Simulation summary

## LaLu2Ga2 in I4/mmm
PBEsol results
calculated bandgap: 0.0 eV

## Ga2Al3P3As2 in R3m
HSE06 results
calculated bandgap: 1.9 eV

## CsRbCaBrI3 in Imm2
DD-RSH-CAM results
calculated bandgap: 6.4 eV

## Pd2Cu3In3 in P-62m
HSE06 results
calculated bandgap: 0.0 eV

## wurtzite ZnS in P63mc
r²SCAN+rVV10 results
calculated bandgap: 2.7 eV
measured: band gap 3.91 eV (2H, 2 K, gap at Gamma)

## YSc2AlInN5 in Cm
HSE06 results
calculated bandgap: 2.0 eV

## Cu2ZnSnSe2S2 in P-421m, 2 + 2 superlattice
HSE06 results
calculated bandgap: 0.8 eV

## MnNiAl in P4/nmm
LDA results
calculated bandgap: 0.0 eV

## Li2Bi2O2SSe in P4mm
r2SCAN results
calculated bandgap: 1.7 eV

## Hg2Mg4S3Se3 in P3m1
sX-LDA results
calculated bandgap: 1.5 eV

## Y2HfN3 in C2/m
HSE06 results
calculated bandgap: 0.0 eV

## PtTeS in P3m1
r2SCAN results
calculated bandgap: 0.0 eV

## Sn7Se2Te5 in C2/m, +4.5% shear strain between [100] and [010]
HSE06 results
calculated bandgap: 0.0 eV

## MgZnHg2S4 in I-42m
HISS results
calculated bandgap: 2.3 eV

## CsKRb2Mg4Bi4 in I4mm
HSE06 results
calculated bandgap: 0.9 eV

## MgZn4Se2Te3 in R3m
HSE06 results
calculated bandgap: 1.6 eV

## Tl3PS3 in R3m
PBE0 results
calculated bandgap: 1.8 eV

## B3N2As in P3m1, at 2 GPa
r2SCAN results
calculated bandgap: 0.0 eV

## LaAgSn in F-43m
MS2 results
calculated bandgap: 0.0 eV

## Pt2CuB in P-3m1, on the lattice of Pt2AgB
HSE06 results
calculated bandgap: 0.0 eV

## Pd3O8 in R-3
LAK results
calculated bandgap: 0.0 eV

## La4PtIn3 in Pmm2
r²SCAN+rVV10 results
calculated bandgap: 0.0 eV

## Mg5Au in P4/mmm, on the lattice of Mg5Ni
PBEsol results
calculated bandgap: 0.0 eV

## CaZnO2 in R-3m
PBEsol results
calculated bandgap: 2.4 eV